Cd2Pb3S3Se2 (Imm2) by DFT-PBEsol → ρ 7.496 g/cm^3, mean nearest-neighbour (NN) spacing 2.798 Å, cell length a 4.072 Å, b lattice parameter 5.877 Å, c-axis length 20.37 Å, average nearest-neighbor distance at the 6-coordinate Cd site 2.836 Å
Al3BAs3Sb (#38) by DFT-PBEsol → V/N 22 A^3/atom